r2SCAN gives W replacing Ta (W_Ta) in anti-CdI2-type tantalum hemicarbide (sublattice concentration 1/18) a density of states within about 0.4 eV of the Fermi level of 0.255 states/eV per atom. LAK gives vanadium replacing Nb in TaNbC in P3m1 (16.7% V doping) a density of states within about 0.4 eV of the Fermi level of 0.293 states/eV per atom. r2SCAN predicts that a neutral W vacancy in hP12-WB2 in P63/mmc (48-atom cell) has a density of states within about 0.4 eV of the Fermi level of 0.254 states/eV per atom. r2SCAN predicts that LiInNb₂N₄ in F222 has a density of states within about 0.4 eV of the Fermi level of 0.289 states/eV per atom. PW91 gives Hg₂PbSn in Cmmm a density of states within about 0.4 eV of the Fermi level of 0.434 states/eV per atom. PBEsol gives Hf₃Ru₃BiP₂ in P6̄ a density of states within about 0.4 eV of the Fermi level of 0.491 states/eV per atom. PBE predicts that B substituting for C (next to 5 Al) in Al4Hf2C5 in C2/m (1 in 15) has a density of states within about 0.4 eV of the Fermi level of 0.202 states/eV per atom. vdW-DF-cx predicts that WGeSi in Cmcm has a density of states within about 0.4 eV of the Fermi level of 0.197 states/eV per atom.